Computed values

Si (space group No. 227), periodically ordered alloy containing 1 Al_Si per 16 Si lattice sites, Si<sub>15</sub>Al (F-43m), uncharged cell, pure shear stress on (111) along [11-2], other stresses zero by r²SCAN -> relative change in shear-plane spacing at 21% shear strain -0.3 %, relative change in shear-plane spacing at 24.5% shear strain -0.5 %, relative change in shear-plane spacing at 28% shear strain -0.6 %, relative change in shear-plane spacing at 31.5% shear strain -0.8 %, relative change in shear-plane spacing at 35% shear strain -1.2 %, relative change in shear-plane spacing at 38.5% shear strain -1.5 %
AlN (space group No. 186), periodically ordered alloy containing 1 Y_Al per 8 Al lattice sites, wurtzite phase, neutral Al<sub>7</sub>YN<sub>8</sub> cell with P3m1 symmetry, sheared on the (10-10) plane in the [-12-10] direction, all other stresses relaxed to zero by r²SCAN -> relative change in shear-plane spacing at 1.4% shear strain 0.0 %, relative change in shear-plane spacing at 3.5% shear strain 0.2 %, relative change in shear-plane spacing at 7% shear strain 0.6 %, relative change in shear-plane spacing at 10.5% shear strain 1.2 %, relative change in shear-plane spacing at 14% shear strain 1.8 %, relative change in shear-plane spacing at 17.5% shear strain 2.4 %
Si<sub>2</sub>Ti (space group No. 70), C54 structure, axes b < a < c, in biaxial tension in (010), equal strains in the plane, free along its normal by r²SCAN -> through-thickness strain at 0.8% equibiaxial strain -0.2 %, through-thickness strain at 2% equibiaxial strain -0.6 %, through-thickness strain at 4% equibiaxial strain -1.2 %, through-thickness strain at 6% equibiaxial strain -1.8 %, through-thickness strain at 8% equibiaxial strain -2.3 %
C (space group No. 227), periodically ordered alloy containing 1 N_C per 16 C lattice sites, C<sub>15</sub>N (R3m), uncharged cell, pure shear stress on (111) along [11-2], other stresses zero by r²SCAN (remark: the cell distorts with no load, and only one orientation of that was followed) -> relative change in shear-plane spacing at 1.4% shear strain 0.0 %, relative change in shear-plane spacing at 3.5% shear strain -0.1 %, relative change in shear-plane spacing at 5.2% shear strain -0.1 %, relative change in shear-plane spacing at 6.1% shear strain 0.0 %, relative change in shear-plane spacing at 7% shear strain 0.0 %, relative change in shear-plane spacing at 8.8% shear strain 0.1 %